| formula | method | remark | molecular dipole moment [D] | HOMO energy, E$_{HOMO}$ [eV] | calculated energy difference between the LUMO and the HOMO [eV] | ZPE correction to the electronic energy [kJ mol⁻¹] | S°(298 K) [J/(mol K)] | ω of the strongest IR band (harmonic) [cm^-1] |
|---|---|---|---|---|---|---|---|---|
| gaseous [Mo(OEt)4]2 | PBE0-D3(BJ) | a ground state's spin is unsure | 0.22 | -4.96 | 3.74 | 1482.5 | 969 | 1090 |